CrMoRu in #74; WC (remark: doubtful: it includes the strain energy of another functional's geometry); energy of formation: 0.23 eV/atom